DFT results

| Crystal | Symmetry | System | measured | Method | Remark | Result |
|---|---|---|---|---|---|---|
| InCuY | P-62m | - | - | SG4 | doubtful | N(E) within ~0.2 eV of E_F 0.466 states/eV per atom |
| Rb2PdI6 | Fm-3m | (111) surface, 12.8 Å film | - | HSEsol | - | CBM depth below vacuum 5.3 eV |
| Rh2FeGe | I4/mmm | (100) surface plane, 4.0 Å thick layer | - | r2SCAN | - | N(E) within ~0.2 eV of E_F 0.794 states/eV per atom; spin polarization near the Fermi level -36.15 %; largest local magnetic moment (spin contribution) 3.486 Bohr magnetons |
| InKGe2O6 | C2/c | (001) surface plane, 10.9 Å thick layer | - | MACE-MPA-0 (machine-learned potential) | - | surface formation energy 0.9 J/m² |
| Fe | Fm-3m | - | Fe (bcc α): saturation moment per atom = 2.2 μB | r2SCAN | doubtful | magnetic moment per atom 2.8 μB per atom |
| LuBiO4 | P21/c | - | - | PBEsol | - | elastic-constant Debye temperature T_D 336.9 K |
| Pt2Ta | Immm | (001) surface plane, 12.7 Å thick layer | - | vdW-DF-cx | - | N(E) within ~0.2 eV of E_F 0.847 states/eV per atom |
| Co3Cr | Pm-3m | W_{Cr}, on 1 of 8 sublattice sites | - | PBEsol+DMFT | - | maximum long-time d-shell magnetic moment in the paramagnetic phase 0.609 Bohr magnetons; largest instantaneous d-electron local moment 2.130 Bohr magnetons |
| WNbSi3C5 | P3m1 | vanadium substituting for Nb, on 1 of 4 sublattice sites | - | PBEsol | - | length of lattice vector a 3.124 Å; lattice constant c 13.44 Å; mean dopant–neighbour distance over the 4 closest atoms 1.967 Å; relative change in volume per atom -1.083 % |
| SrBi2HfS5O | P1 | - | - | MACE-MPA-0 (machine-learned potential) | - | cell volume per atom 26 Å³ per atom |
| Ga6LaCa2 | P6/mmm | - | - | PET-MAD-S 1.6 (machine-learned potential) | without LO-TO splitting | highest phonon wavenumber at q = 0 (without LO–TO splitting) 233 cm-1 |
| GaAcF6 | R-3m | (11-20) surface plane, 3.6 Å thick layer | - | HISS | - | calculated energy band gap 9.0 eV |
| MnFe2Ga | Immm | (010) surface, 6.0 Å film | - | HISS | - | calculated energy band gap 0.0 eV |
| CaFAt | - | Na_{Ca} in a sheet, on 1 of 8 sublattice sites | - | r²SCAN+rVV10 | doubtful: the moment doesn't fit the electron count, so bands are partly filled on this k-mesh | net spin magnetic moment per cell 0.654 Bohr magnetons; largest local magnetic moment (spin contribution) 0.113 Bohr magnetons |
| Ir8Rh2Co | C2/m | (001) surface, 5.8 Å film | - | r²SCAN+rVV10 | - | surface formation energy 3.5 J/m² |
| MgCdZn2Te4 | Pm | As substituting for Te (next to 1 Cd, 2 Mg and 1 Zn), 6.25% As | - | r2SCAN | - | length of lattice vector a 7.368 Å; unit-cell edge length b 4.414 Å; lattice constant c 7.624 Å; mean dopant–neighbour distance over the 4 closest atoms 2.518 Å; relative change in volume per atom -1.617 % |
| V5S8 | C2/m | Nb_{V} (site 3 of 3), on 1 of 10 sublattice sites | - | optB88-vdW | - | N(E) within ~0.4 eV of E_F 0.636 states/eV per atom; spin polarization near the Fermi level 19.01 %; net spin magnetic moment per cell 2.72 Bohr magnetons; largest local magnetic moment (spin contribution) 1.505 Bohr magnetons |
| In2SSeTe | Cm | sheet, 3 layers | - | LDA | - | N(E) within ~0.2 eV of E_F 0.173 states/eV per atom |
| NbVO5 | P21/m | - | - | PBEsol+U | - | CBM effective mass 1.82 m0 |
| Sn4CuCo | - | (11-20)-oriented film, ≈9-Å-thick layer, film plane {110} in the underlying cubic frame | - | r2SCAN | doubtful | N(E) within ~0.2 eV of E_F 0.364 states/eV per atom |
| Zn6S5Se | Cm | I_{S} (site 3 of 5), on 1 of 15 sublattice sites | - | HSE06 | - | calculated widest DOS gap near the Fermi level E_F 2.300 eV; calculated energy of the lowest unoccupied state relative to the highest occupied state 0.000 eV |
| Ti2Ba3O6 | I4/mmm | - | - | r²SCAN+rVV10 | - | N(E) within ~0.4 eV of E_F 0.379 states/eV per atom |
| Ga2NiRh3 | P-3m1 | - | - | PBEsol | - | cell volume per atom 13 Å³ per atom |
| Zn2Pd3Nb | P4/mmm | - | - | r²SCAN+rVV10 | - | heat of formation -0.5 eV/atom |